DFT results

bixbyite In2O3 (Ia-3), Mo on In's site, C2-symmetric In site, charge +2, 1 unpaired electron by DFT-HSE06 => Mo–O interatomic distance (2 closest O neighbours) 1.87 Å, Mo–O stretching force constant for the 2 nearest O neighbors 11.0 eV/Å², 3rd to 4th shortest Mo–O interatomic distance 1.93 Å, Mo–O stretching force constant for the 3rd to 4th nearest O atoms 10.7 eV/Å², 5th to 6th shortest Mo–O interatomic distance 2.19 Å, bond-stretching force constant k between Mo and its 5th through 6th closest O atoms 1.2 eV/Å²